DFT results

Calculations on AlAsO4 in P3221 (on the lattice of AlPO4) with PBEsol yield an ε(0) of 5.5.